Calculated properties

## cubic AuPdCa2 (Fm-3m)
DFT (PBEsol) results
K_0: 60 GPa